DFT results

| formula | space group | system | theory | result |
|---|---|---|---|---|
| wurtzite GaN | P63mc | Nb on Ga's site, charge +1, spin 1/2, about C1 symmetry, nucleus: Ga with 4 N at 1.93 to 1.97 Å, 3.18 Å from the atom with the most spin | r2SCAN on HSE06 geometries | quadrupole coupling eQVzz/h of ⁶⁹Ga 13.2 MHz; net spin on the atom (in its Voronoi cell) 0.010 electrons |
| monoclinic Ga2O3 | - | substitutional Li on the Ga site next to substitutional Zn on the Ga site, charge 0, spin 1/2, on the Ga site with 4 O at a mean 1.84 Å and the Ga site with 4 O at a mean 1.84 Å, about C1 symmetry, nucleus: Ga with 6 O at 1.94 to 2.09 Å, 1.98 Å from the atom with the most spin | HSE06 hybrid DFT | quadrupole coupling eQVzz/h of ⁶⁹Ga 11.5 MHz; field-gradient asymmetry η 0.87; net spin on the atom (in its Voronoi cell) -0.005 electrons; net s spin on the atom (in its PAW sphere) -0.003 electrons; net p spin on the atom (in its PAW sphere) -0.005 electrons; net d spin on the atom (in its PAW sphere) 0.001 electrons |